First-principles data

- MoCrAs2P2 (Cm): r2SCAN meta-GGA density 6.715 g/cm³, mean distance to the nearest neighbour 2.416 Å, lattice constant a 8.632 Å, lattice constant b 3.187 Å, lattice constant c 7.444 Å, β of the conventional cell 119.7 °
- TiNbV (P4/nmm), (110) face, film thickness 8.9 Å: r2SCAN meta-GGA calculated band gap 0.00 eV
- YMo2Si2C (P4/mmm), Ga replacing Si (GaSi), on 1 of 16 sublattice sites: r2SCAN+SOC density of states within about 0.4 eV of the Fermi level 0.481 states/eV per atom
- TiMoC (I4_1md), W replacing Mo (WMo), on 1 of 10 sublattice sites: optB86b-vdW (remark: doubtful: it includes the strain energy of another functional's geometry) substitution energy 0.09 eV
- MgCuSTe (Cc): r2SCAN meta-GGA density of states within about 0.4 eV of the Fermi level 0.255 states/eV per atom
- SrAg3Ga2 (C2/m), (110) face, film thickness 12.4 Å: PET-MAD-S 1.6 (machine-learned potential) surface energy 0.93 J/m2
- AcFBrI (R3m), sheet, 2 layers: r2SCAN+D3(BJ) mean distance to the nearest neighbour 2.927 Å, height between the outermost atoms 11.79 Å, mean spacing of the layers 7.527 Å
- LaPtAlSi2 (I4mm), (100) face, film thickness 10.9 Å: HSE06 hybrid DFT calculated band gap 0.00 eV
- potassium hexafluoroarsenate (C2/m): HSE06 hybrid DFT calculated smallest direct gap 8.360 eV
- ZrNb3Al2C2 (P3m1), (11-20) surface, 6.3 Å film: optB88-vdW density of states within about 0.2 eV of the Fermi level 0.722 states/eV per atom
- BaGeAs2 (I-42d), (110) face, film thickness 15.8 Å: DFT-LDA ionization energy 3.89 eV
- In5GaPSb5 (Cm), Ge replacing In (GeIn) (site 1 of 5), on 1 of 15 sublattice sites: HSE06 hybrid DFT calculated gap between filled and empty levels 0.000 eV
- Ba4GeP (P4/mmm), Cl replacing P (ClP), on 1 of 4 sublattice sites: HSE12s density of states within about 0.4 eV of the Fermi level 0.554 states/eV per atom
- Hf6InPb (P-6m2): DFT-LDA volume 20.6 Å³/atom
- ordered In0.5Al0.5As (P3m1): GW (G₀W₀@r2SCAN) calculated band gap 1.48 eV
- Hg2ZnSTe2 (P3m1), (11-20) surface, 6.5 Å film: r2SCAN meta-GGA surface energy 0.21 J/m2
- Hf5Fe4Cu (P4/mmm): DFT (PBEsol) density of states within about 0.2 eV of the Fermi level 0.497 states/eV per atom
- Nb2Mo2S3Se5 (Cm), P substituting for Se (site 1 of 5), 1 in 15: rVV10 density of states within about 0.4 eV of the Fermi level 0.494 states/eV per atom
- high-pressure clinoenstatite (MgSiO3) (C2/c), Nb substituting for Si, 1 in 8: TASK net spin moment of the cell 0.997 μB, largest spin moment on one atom 0.816 μB
- ordered Mg0.6Zn0.4 (Immm), (100) face, film thickness 6.6 Å: HSE03 (remark: doubtful) density of states within about 0.2 eV of the Fermi level 0.394 states/eV per atom
- ordered Al0.25Ga0.75Te0.5Se0.5 (P1): r2SCAN+D3(BJ) volume 27.6 Å³/atom
- ordered SrSnSe0.5S1.5 (Cm): r2SCAN-L (remark: doubtful: it includes the strain energy of another functional's geometry) energy of formation -1.42 eV/atom
- ordered In0.2Ga0.8As0.4Sb0.6 (R3m), Se replacing Sb (SeSb) (site 3 of 3), on 1 of 9 sublattice sites: SOGGA11 (remark: doubtful: it includes the strain energy of another functional's geometry) substitution energy 0.02 eV
- ScZrGe (P4/nmm), (001) face, film thickness 22.5 Å: HISS density of states within about 0.2 eV of the Fermi level 0.316 states/eV per atom
- Na2TlPO4 (I-42m), (100) face, film thickness 8.4 Å: MACE-MPA-0 (machine-learned potential) surface energy 0.54 J/m2
- Cs2CaSe2 (C2/c): r2SCAN meta-GGA calculated widest gap near the Fermi level 2.866 eV, calculated gap between filled and empty levels 2.866 eV
- ordered PbS0.25Se0.5Te0.25 (R3m), Na replacing Pb (NaPb) (next to 3 Se and 3 Te), on 1 of 16 sublattice sites: r2SCAN meta-GGA calculated widest gap near the Fermi level 0.673 eV, calculated gap between filled and empty levels 0.000 eV
- SrMg2In6 (Immm): MACE-MPA-0 (machine-learned potential) volume 28.4 Å³/atom
- NpIrSn (P-62m), (10-10) face, film thickness 6.3 Å: DFT (PBEsol) work function 3.25 eV
- MgBeCd2Te4 (Cm), (010) surface, 11.0 Å film: HSE06 hybrid DFT surface energy 0.23 J/m2
- VCo2Ga3 (P4/mmm), Hg substituting for Ga (13-fold site), 1 in 12: r2SCAN meta-GGA lattice constant a 2.797 Å, lattice constant c 9.629 Å, mean distance from the doped site to its 13 nearest neighbours 2.762 Å, change in volume per atom 2.255 %
- AgSn5Sb4 (I4/mmm), (100) face, film thickness 6.0 Å: r2SCAN meta-GGA work function 4.31 eV